{"formula": "gaseous CH3CHNCH(CH3)CH2CH3", "xc": "ωB97M-V//ωB97X-D3(BJ)", "remark": "not checked against measurements", "adiabatic ionization energy [eV]": 8.41}
{"formula": "gas-phase dissociative ionization e⁻ + c-C4H7F → C4H7 (SMILES [CH]1CCC1) + F⁺ + 2 e⁻", "case": "parent molecule: fluorocyclobutane", "xc": "ωB97M-V//ωB97X-D3(BJ)", "thermochemical threshold energy at 0 K [eV]": 22.42}
{"formula": "gas-phase dissociation Mn(MeCp)(CO)2 → Mn(MeCp)(CO) + CO", "xc": "B2GP-PLYP-D3(BJ)//ωB97X-D3(BJ)", "remark": "not checked against measurements; a ground state's spin is unsure; spin-contaminated", "bond dissociation energy at 0 K [eV]": 1.74}
{"formula": "CO adlayer on the Al/Ni-terminated NiAl(110) surface", "case": "surface cell area 0.94 nm²", "xc": "rev-vdW-DF2", "work function (12.8 per nm²) [eV]": 5.60, "mean Bader charge per adsorbate (12.8 per nm²) [e]": -0.32}
{"formula": "GaP", "case": "gallium–phosphorus divacancy, charge -1, spin 1/2, about Cs symmetry, nucleus: Ga with 4 P at 2.36 to 2.38 Å, 3.73 Å from the atom with the most spin, mean of 2 alike", "xc": "PBEsol on HSE06 geometries", "remark": "this charge is never the stable one; the isotropic part lacks core polarization", "isotropic ⁶⁹Ga hyperfine coupling a [MHz]": 41.5, "axial ⁶⁹Ga hyperfine coupling b (A∥ = a + 2b) [MHz]": 1.97}
{"formula": "reaction [HfF(OH)₃(H₂O)₂] + HF ⇌ [HfF₂(OH)₂(H₂O)₂] + H₂O in aqueous solution", "xc": "r²SCAN-D4/SMD//B3LYP-D4 with no outer waters", "remark": "not checked against measurements, and ωB97M-V/SMD's mean absolute error on binding constants is 8.1 log units", "log10 of the equilibrium constant at 25 °C": 11.5}
{"formula": "InGaZnO₄", "sg": "#10", "case": "silicon-for-gallium substitution, Ga and Zn ordered in rows, charge +1, Cs symmetry, local vibrational mode: the highest of 4, mainly a stretch of O-Si", "xc": "HSE06 at r²SCAN's lattice", "remark": "its lab check passed, but had no case like this", "harmonic wavenumber [cm-1]": 906}
{"formula": "one Li atom on suspended single-layer 1H-WSe₂ with a vacancy cluster of one W plus its six nearest-neighbour Se atoms", "xc": "rev-vdW-DF2 on r²SCAN+rVV10 geometries", "remark": "the same calculation in r2SCAN+rVV10 missed its lab check; the empty opening is metastable", "binding energy (at its deepest site, against the free atom, positive if bound) [eV]": 3.26, "energy relative to the free atom (at the transition state for passing through) [eV]": -3.14, "energy relative to an adatom on the pristine sheet (at its deepest site) [eV]": -2.23, "energy relative to an adatom on the pristine sheet (at the transition state for passing through) [eV]": -2.11}
{"formula": "Al(110)/w-AlN(0001)/Al(110) capacitor in short circuit", "case": "t_FE = 8 cation layers, Al (FCC) strained to match the FE, single domain, abrupt metal/FE interfaces", "xc": "RPBE on r²SCAN+rVV10 geometries", "remark": "the same calculation in r2SCAN+rVV10 missed its lab check; includes any change in the interface's bonding", "change in the electron barrier on polarization switching (pointing away from the electrode minus toward it) [eV]": -0.05}
{"formula": "gas-phase reaction CI2 → CI + I", "xc": "r²SCAN-D4//PBE0-D3(BJ)", "remark": "the program warned about an electronic state", "bond dissociation enthalpy at 298 K [kJ/mol]": 202.8}
{"formula": "HfO₂ layer on the (001) surface of germanium", "case": "Ge atom (bonded to 4 Ge at 2.45 to 2.46 Å; 7.6 Å into the Ge from the interface) in a stack", "xc": "PBEsol ΔSCF on HSE06 geometries", "remark": "atoms' shifts narrowly missed their lab check; one small model of the interface", "core-level Ge 2p binding-energy shift (relative to the mean line inside the Ge) [eV]": 0.00, "initial-state part of the Ge 2p shift (relative to the mean line inside the Ge) [eV]": 0.00, "final-state (screening) part of the Ge 2p shift (relative to the mean line inside the Ge) [eV]": 0.00}
{"formula": "the reaction Al(CH3)2(Cp)* → Al(CH3)2* + (Cp)* on Al/Rh-terminated RhAl(110)", "xc": "optB88-vdW//rev-vdW-DF2", "remark": "this method puts whole depositions too far uphill", "reaction energy (each species adsorbed separately) [eV]": 0.06}
{"formula": "Al/Co-terminated CoAl(110): Al(Me-amd)(C₂H₅)₂* -> Al(C₂H₅)₂* + Me-amd*", "case": "Me-amd: N,N'-dimethylacetamidinate", "xc": "RPBE//rev-vdW-DF2", "remark": "this method puts whole depositions too far uphill", "reaction energy (each species adsorbed separately) [eV]": -0.50}
{"formula": "methylated amorphous SiO2 (a model of SiOCH), with 2.8 Si-CH3 and 1.4 OH per nm²", "case": "(benzene)(1,3-cyclohexadiene)ruthenium adsorbed on a full inhibitor layer of (dimethylamino)trimethylsilane (bound by SiMe3(NMe2) + H* → SiC3H9* + C2H7N; 0.7 per nm²), 1.45 nm² cell", "xc": "transition-state theory on HSE06-D3(BJ)//r²SCAN+rVV10", "remark": "not checked against measurements; one patch of a glass that a learned potential made; the slab may have a lower form; with estimated vibrations", "Arrhenius activation energy of molecular desorption (250 °C) [eV]": 0.63, "log10 of the rate constant of molecular desorption in s⁻¹ (150 °C)": 10.4, "log10 of the rate constant of molecular desorption in s⁻¹ (250 °C)": 11.9, "log10 of the rate constant of molecular desorption in s⁻¹ (350 °C)": 12.8}
{"formula": "Si(001)-2×1 with all other surface sites capped by H", "case": "band of the symmetric Si-H stretch of SiH2 bonded to two Si (one mode per cell) at the reacting site after the step Si2H6(g) → Si2H5* + H* (at the two atoms of one dimer (bare Si and bare Si)), cell area 2.4 nm²", "xc": "rev-vdW-DF2", "remark": "not checked against measurements; the product may have lower forms", "infrared intensity (per cell, field normal to the surface) [km/mol]": 1.6}
{"formula": "splitting of cyclo[CH(SiCl)CHCHCHCH] into cyclo[CH(Si)CHCHCHCH] and atomic chlorine on silicon-terminated MnP-type RhSi(011) (all species adsorbed, axes b < a < c)", "xc": "optB88-vdW//rev-vdW-DF2", "remark": "not checked against measurements", "reaction energy (each species adsorbed separately) [eV]": 0.16}
{"formula": "CH₃CH₂CH₂CH₃(a) → CH₃CH₂CH₂CH₂(a) + H(a) on the Si-terminated (110) face of Mo₃Si", "xc": "r²SCAN+rVV10//rev-vdW-DF2", "remark": "not checked against measurements", "reaction energy (each species adsorbed separately) [eV]": 0.09}
{"formula": "beta-Si₃N₄", "case": "yttrium-for-silicon substitution, charge -2, spin 1/2, about Cs symmetry, nucleus: Si with 4 N at 1.70 to 1.74 Å, 5.29 Å from the atom with the most spin, mean of 2 alike", "xc": "DFT-HSE06", "remark": "this charge is never the stable one; the isotropic part lacks core polarization", "isotropic ²⁹Si hyperfine coupling a [MHz]": -9.44, "axial ²⁹Si hyperfine coupling b (A∥ = a + 2b) [MHz]": -0.76}
{"formula": "a-InGaZnO (In:Ga:Zn = 4:1:1)", "case": "O atom (bonded to 3 In and 1 Zn; 2.91 Å from the defect) at an O vacancy holding one H (charge +1; as H on metal; the missing O was bonded to 2 In and 1 Ga; nearest metals In at 2.0 Å, In at 2.2 Å, Ga at 2.9 Å, In at 3.3 Å and In at 3.9 Å)", "xc": "LAK on r²SCAN geometries", "remark": "such values missed their lab check; a learned potential made the glass; includes a lasting rearrangement of the glass", "quadrupole coupling C_Q of ¹⁷O [MHz]": 2.69}
{"formula": "GaN", "case": "pair made of a germanium-for-gallium substitution and interstitial nitrogen, net charge 0 e", "xc": "DFT-r2SCAN", "remark": "such values missed their lab check, which had only other elements", "initial-state Ga 2p binding-energy shift from the perfect crystal (mean over 2 atoms 2.5 Å from the defect's centre) [eV]": -0.39, "initial-state Ga 2p binding-energy shift from the perfect crystal (one atom 2.7 Å from the defect's centre) [eV]": -0.27, "initial-state Ga 2p binding-energy shift from the perfect crystal (one atom 3.8 Å from the defect's centre) [eV]": -0.18}
{"formula": "reaction MoOF4(g) + 3 HCOOH(g) → Mo(s) + 3 CO2(g) + H2O(g) + 4 HF(g)", "xc": "CCSD(T) with measured sublimation enthalpies", "reaction enthalpy at 298 K [eV]": -0.92}
{"formula": "isolated Be⁰–Mn⁰ atom pair", "case": "ΔE = E_pair − ΣE_atom, lowest electronic state identified", "xc": "scalar-relativistic LDA", "remark": "not checked against measurements", "interaction energy (0.1 Å apart) [eV]": 7323.5, "interaction energy (0.125 Å apart) [eV]": 5138.1, "interaction energy (0.15 Å apart) [eV]": 3782.3, "interaction energy (0.2 Å apart) [eV]": 2217.2, "interaction energy (0.25 Å apart) [eV]": 1380.2, "interaction energy (0.3 Å apart) [eV]": 900.0}
{"formula": "hydrogen interstitial defect in amorphous In-Ga-Zn oxide of metal composition In:Ga:Zn = 1:3:2", "case": "E_F − E_CBM = 0, Δμ = 0 with respect to ½H₂", "xc": "HSE06 (relaxed in HSE06)", "remark": "a learned potential made the glass; not checked against measurements; some of its traps are shallow in r2SCAN, and may ionise in a larger cell", "standard deviation over sites of the formation energy (charge -1) [eV]": 0.30}
{"formula": "B-Nb₂O₅", "case": "fluorine-for-oxygen substitution, 8f site, 2-fold Nb coordination, ⟨d⟩ = 1.94 Å", "xc": "r²SCAN with HSE06 band edges", "remark": "a further charge may be stable; this method missed its lab check", "highest stable charge [e]": 1, "lowest stable charge [e]": 0.00}
{"formula": "the gas-phase dissociation BH2(NHMe)⁺ → BH2⁺ + NHMe", "xc": "ωB97M-V//ωB97X-D3(BJ)", "remark": "not checked against measurements", "dissociation energy at 0 K [eV]": 4.34}
{"formula": "AlN", "case": "pair made of a boron-for-aluminum substitution and an oxygen-for-nitrogen substitution, charge-state-specific ground-state geometry", "xc": "DFT-HSE06", "remark": "not checked against measurements", "change in formation energy at a hydrostatic volume change of -1.5% (charge -1, Fermi level at the valence band top) [meV]": -66, "change in formation energy at a hydrostatic volume change of +1.5% (charge -1, Fermi level at the valence band top) [meV]": 57, "change in formation energy at -2% biaxial strain in the (001) plane (charge -1, Fermi level at the valence band top) [meV]": -5, "change in formation energy at +2% biaxial strain in the (001) plane (charge -1, Fermi level at the valence band top) [meV]": -96, "change in formation energy at -1% strain under uniaxial stress along [100] in the most favourable orientation (charge -1, Fermi level at the valence band top) [meV]": -81, "change in formation energy at +1% strain under uniaxial stress along [100] in the most favourable orientation (charge -1, Fermi level at the valence band top) [meV]": -60}
{"formula": "Ge", "case": "vacancy-assisted diffusion of substitutional tellurium on germanium sites, path: the lowest for long-range travel, charge -2", "xc": "DFT-PBEsol", "remark": "the same calculation in r2SCAN missed its lab check", "lowest principal value of the saddle's elastic dipole less the ground state's orientation average (positive if it expands the crystal) [eV]": -3.4, "middle principal value of the saddle's elastic dipole less the ground state's orientation average (positive if it expands the crystal) [eV]": 0.5, "highest principal value of the saddle's elastic dipole less the ground state's orientation average (positive if it expands the crystal) [eV]": 2.2}
{"formula": "organosilicate glass (SiCOH) with 25% of its bridges as Si-CH₂-Si (Si₃₂C₁₆O₄₈H₃₂ model)", "case": "one H2O molecule, diffusion bottleneck of a single cell, in an Si9C1O8 ring, centered 2.16 Å from the closest atom of the guest-free glass, closest contact d(H–O) = 1.68 Å", "xc": "r²SCAN+rVV10", "remark": "not checked against measurements; the glass is a bond-switching model", "barrier to permeation (highest point of the easiest path through the glass, relative to the free gas) [eV]": 0.30, "barrier to diffusion (highest point of the easiest path through the glass, relative to the lowest site) [eV]": 0.85, "zero-point correction to the barrier to permeation [eV]": 0.13}
{"formula": "a-InGaZnO (In:Ga:Zn = 2:1:3)", "case": "O atom (bonded to 2 In, 1 Ga and 1 Zn; 3.19 Å from the defect) at interstitial H (charge -1; as a hydroxyl; nearest metals Zn at 2.4 Å, Zn at 2.5 Å, In at 2.6 Å, In at 2.6 Å and In at 2.7 Å)", "xc": "HSE06 on r²SCAN geometries", "remark": "such values missed their lab check; a learned potential made the glass; metals trap two of the electrons, and in HSE06 such forms are almost never as stable as charge +1; includes a lasting rearrangement of the glass", "quadrupole coupling C_Q of ¹⁷O [MHz]": 2.63}
{"formula": "isolated Ar⁰–Te⁰ atom pair", "case": "ΔE = E_pair − ΣE_atom, lowest electronic state identified", "xc": "scalar-relativistic r²SCAN", "remark": "not checked against measurements", "interaction energy (0.25 Å apart) [eV]": 9715.1, "interaction energy (0.3 Å apart) [eV]": 6449.0, "interaction energy (0.35 Å apart) [eV]": 4354.6, "interaction energy (0.4 Å apart) [eV]": 3060.6, "interaction energy (0.45 Å apart) [eV]": 2228.0, "interaction energy (0.5 Å apart) [eV]": 1673.2}
{"formula": "amorphous In-Zn oxide (In:Zn = 1:2)", "case": "In atom (bonded to 6 O; 2.71 Å from the defect) at an O vacancy holding two H (charge +2; as one H on metal and a hydroxyl; the missing O was bonded to 2 In and 2 Zn; nearest metals Zn at 1.9 Å, In at 2.0 Å, In at 2.3 Å, Zn at 3.0 Å and Zn at 3.5 Å)", "xc": "DFT-r2SCAN", "remark": "not checked against measurements; a learned potential made the glass; without the cell's charged background, about 0.2 eV higher per unit of positive charge; with the core hole its sign may differ", "initial-state In 1s binding-energy shift (relative to its element's mean in the defect-free film) [eV]": 0.19, "initial-state In 1s binding-energy shift (relative to the same atom without the defect) [eV]": 0.07}
{"formula": "amorphous In-Ga-O with In:Ga = 1:5", "case": "O atom (bonded to 1 In and 3 Ga; 2.52 Å from the defect) at an O vacancy (charge +2; the missing O was bonded to 2 In and 2 Ga; nearest metals Ga at 2.0 Å, In at 2.4 Å, In at 3.0 Å, Ga at 3.1 Å and In at 3.3 Å)", "xc": "HSE06 on r²SCAN geometries", "remark": "such values missed their lab check; a learned potential made the glass; includes a lasting rearrangement of the glass", "quadrupole coupling C_Q of ¹⁷O [MHz]": 4.48}